First-principles data

a 6-atom Mo cluster on bare TiN(100) (lowest form found, unreacted with the surface) was studied in PBEsol (remark: the same calculation in r2SCAN+rVV10 missed its lab check), where its binding energy per atom relative to isolated adatoms (positive = bound) equals 2.38 eV, its reaction energy for cluster(N) → cluster(N−1) + isolated adatom, all adsorbed equals 2.97 eV, its energy per metal atom referenced to the bulk phase of the metal equals 1.85 eV, its per-atom atomisation energy of the adsorbed cluster into gas-phase atoms, leaving the clean slab equals 5.27 eV, its fragmentation energy, N → 4 + 2 atoms, both fragments adsorbed equals 2.40 eV and its fragmentation energy, N → 3 + 3 atoms, both fragments adsorbed equals 3.90 eV.